Calculated properties

[HSE06 hybrid DFT] CaCd7O8 (Fmm2): theoretical SOC-corrected band gap = 1.37 eV, crystal density = 6.42 g/cm^3, energy relative to the most stable decomposition products = 19 meV atom⁻¹
[r2SCAN meta-GGA] Al5Hf2Zn (Pbam), (010) facet: vacuum work function = 4.1 eV
[r2SCAN meta-GGA] CuHf2N (P63/mmc): shear elastic modulus = 69 GPa, Young modulus = 182 GPa
[the study of a defect (r²SCAN+rVV10, against HSE06's band edges)] Br8In6Sn (R-3), Zn on the In site: defect formation energy for a midgap Fermi level, minimized over the allowed atomic chemical potentials = 0.71 eV
[r2SCAN meta-GGA] Y2Al3Si4 (Cmce), (110) surface: surface energy γ = 0.9 J m⁻²
[r²SCAN+rVV10] ErTl7 (Fm-3m): crystal density = 12.21 g/cm^3, energy relative to the most stable decomposition products = 30 meV atom⁻¹, N(E_F) = 0.44 per eV per atom
[r2SCAN meta-GGA] HfZr5Si4 (P4/m): shear elastic modulus = 97 GPa, Young modulus = 237 GPa
[r²SCAN+U] Ba5V5O14 (P-3m1), (201) surface: energy of adsorption E_ad of H bound to an anion = -0.22 eV